1. free-standing defect-free H-phase WSe₂ monolayer with one Ir adatom, at 6% biaxial tensile strain: RPBE on r²SCAN+rVV10 geometries (remark: not checked against measurements) cross-layer diffusion barrier from the global-minimum site 1.47 eV
2. one W atom on free-standing pristine hexagonal bilayer SiO2: r²SCAN+rVV10 (remark: not checked against measurements; the top is a crossing of two electronic states; a lower site may be missing; assumes that the spin changes freely) cross-layer diffusion barrier from the global-minimum site 1.94 eV
3. one Mn atom on free-standing graphene with a divacancy whose 4 rim atoms each carry one H: RPBE on r²SCAN+rVV10 geometries (remark: not checked against measurements; assumes that the spin changes freely) cross-layer diffusion barrier from the global-minimum site 0.49 eV
4. single Ga atom on freestanding 1T-PtS₂ monolayer with one S vacancy in the top S layer: rev-vdW-DF2 on r²SCAN+rVV10 geometries (remark: not checked against measurements; a lower state that displaces an atom of the sheet isn't counted) cross-layer diffusion barrier from the global-minimum site 1.66 eV